Computed values

In$_3$P$_2$Sb (Cm, No. 8)
functional: r2SCAN
mass density: 5.105 g/cm3
average nearest-neighbour interatomic distance: 2.603 angstrom
length of lattice vector a: 16.06 angstrom
b-axis lattice constant: 4.316 angstrom
unit-cell parameter c: 10.30 angstrom
conventional-cell β: 105.7 deg

Ba$_3$Cr$_2$S$_6$ (R$\bar{3}$c, No. 167)
functional: HISS
remark: not the ground state
computed maximum gap around the Fermi energy: 2.407 eV
computed E$_{gap}$ (HOMO-LUMO): 2.407 eV
maximum spin magnetic moment on a single atom: 3.099 μB

Y$_3$Zn$_2$Al$_7$ (R$\bar{3}$m, No. 166), Zn$_{Al}$ (q = 0) center (6-fold site), 48-atom simulation cell
functional: SOGGA
density of states within about 0.4 eV of the Fermi energy: 0.350 states/eV per atom

TaSn$_2$PtSe$_8$ (Pm, No. 6)
functional: HSE06+D3(BJ)
density of states within about 0.4 eV of the Fermi energy: 0.165 states/eV per atom

HfZrTaSe$_6$ (P3m1, No. 156), Te$_{Se}$ center (site 2 of 6), substitution level 1/24
functional: OFR2
remark: doubtful: it includes the strain energy of another functional's geometry
ΔE$_{sub}$: 0.94 eV

Sr$_2$IrZn(11$\bar{2}$0) slab (R3m, No. 160), 6.5 Å thin film
functional: HSE06
WF: 2.90 eV

SnSi$_{11}$ (P31m, No. 157), H$_{i}$ (q = 0) center, 36-atom simulation cell
functional: PBEsol
largest atomic shift in the host crystal: 0.601 angstrom

Sr$_3$GeO(100) slab (Pnma, No. 62), 3.5 Å thin film
functional: r²SCAN+D3(BJ)-ATM
surface energy per unit area: 0.80 J/m^2

Si$_9$C (I$\bar{4}$, No. 82), H$_{i}$ (q = 0) center, 30-atom simulation cell
functional: r2SCAN
largest atomic shift in the host crystal: 0.378 angstrom

SrGeN2 (P21/c), (001) surface, 7.9 Å film
functional: HSE12s+SOC
computed smallest valence-to-conduction band gap at the same k-point: 2.448 eV

Nb$_2$B$_3$ (C2/c, No. 15), Al$_{B}$ center (site 1 of 3), substitution level 1/30
functional: r2SCAN
density of states within about 0.4 eV of the Fermi energy: 0.279 states/eV per atom

Tl2SnF2Cl4 (C2/m), Hg substituting for Tl, 1 in 8
functional: PBEsol0
remark: doubtful
computed maximum gap around the Fermi energy: 1.888 eV

Ga$_2$Al$_5$Sb$_7$ (R3m, No. 160), Va$_{Ga}$ (q = 0) center (site 2 of 2), 42-atom simulation cell
functional: HSE06
remark: doubtful
computed maximum gap around the Fermi energy: 0.595 eV

AuCu$_5$(100) slab (Cmmm, No. 65), 11.0 Å thin film
functional: PBEsol
surface energy per unit area: 1.68 J/m^2

WRu12 (Im-3), (001) surface, 3.6 Å film
functional: HISS
remark: doubtful: it includes the strain energy of another functional's geometry
surface energy per unit area: 2.96 J/m^2

CaMg2Zn9 (C2/m), (100) surface, 8.5 Å film
functional: r²SCAN+D4
WF: 4.23 eV

ZrPt4HgAu3 (Fmm2)
functional: r2SCAN
mean atomic volume: 17.1 A^3/atom

Zr$_2$MnRh(110) slab (P4/mmm, No. 123), 11.3 Å thin film
functional: HSE06
remark: doubtful: it includes the strain energy of another functional's geometry
surface energy per unit area: 1.49 J/m^2

ordered GaP$_{0.375}$As$_{0.625}$ (P2, No. 3), P$_{As}$ (q = 0) center (site 2 of 3), 32-atom simulation cell
functional: r2SCAN
average outward breathing displacement of the defect's nearest neighbours: -0.063 angstrom
largest atomic shift in the host crystal: 0.066 angstrom

CaMgPt$_2$Al(100) slab (I$\bar{4}$m2, No. 119), 10.2 Å thin film
functional: r2SCAN
remark: doubtful
density of states within about 0.2 eV of the Fermi energy: 0.383 states/eV per atom

Pt$_{12}$PdIn$_3$ (P4/mmm, No. 123), Pd$_{In}$ (q = 0) center (site 2 of 2), 32-atom simulation cell
functional: r²SCAN+SOC
density of states within about 0.4 eV of the Fermi energy: 0.866 states/eV per atom

Rh$_3$Ru$_4$Ti (Pmm2, No. 25)
functional: MS0
computed band gap: 0.00 eV

V$_9$Cu (Cmmm, No. 65)
functional: MACE-MPA-0 (machine-learned potential)
mean atomic volume: 13.2 A^3/atom

Mn$_3$Fe$_6$Co$_2$Ni$_4$ (P$\bar{1}$, No. 2)
functional: N12
remark: doubtful
net magnetization: 0.69 Bohr magnetons per atom

beta-cristobalite SiO$_2$ (I$\bar{4}$2d, No. 122), Bi$_{Si}$ center, 25% Bi-doped
functional: mBJ
net μ$_{spin}$ per cell: 1 μB
maximum spin magnetic moment on a single atom: 0.378 μB

Ti3Ni2Au3 (P-62m), Sc substituting for Ti, 1 in 9
functional: HISS
remark: doubtful: the average over energy may be far from the value at the Fermi level itself, and can even change the other way
density of states within about 0.4 eV of the Fermi energy: 0.471 states/eV per atom

MoAs$_2$(110) slab (C2/m, No. 12), 9.1 Å thin film
functional: PBEsol
density of states within about 0.2 eV of the Fermi energy: 0.605 states/eV per atom

La$_2$Pd$_2$Pt$_2$AgGa$_3$ (I2$_1$2$_1$2$_1$, No. 24)
functional: PET-OMat-S (machine-learned potential)
formation energy: -0.81 eV per atom

ordered Mg$_{0.25}$Cd$_{0.5}$Hg$_{0.25}$Te (Pm, No. 6), Cl$_{Te}$ center (next to 1 Cd, 2 Hg and 1 Mg), substitution level 1/16
functional: PBEsol
computed maximum gap around the Fermi energy: 0.566 eV
computed E$_{gap}$ (HOMO-LUMO): 0.000 eV

In2AlAs2Sb (Cm), (010) surface, 10.8 Å film
functional: optB86b-vdW
computed band gap: 0.84 eV

LiBa2RuO6 (Fm-3m)
functional: r2SCAN
net magnetization: 0.10 Bohr magnetons per atom

ordered Sn$_{0.5}$Ge$_{0.5}$S$_{0.75}$Se$_{1.25}$ (Pm, No. 6), two-dimensional (2D) nanosheet, number of layers: 2
functional: PBEsol+D3
remark: doubtful
electron affinity (EA): 5.79 eV